Compound	Case	Theory	Bulk modulus [GPa]	measured
Heusler TiNi<sub>2</sub>Ga	-	PBEsol	186	-
bcc Mo	at 5 GPa	PBEsol	302	Mo (Im-3m) at ambient pressure: bulk modulus = 272.5 GPa (298 K, isothermal)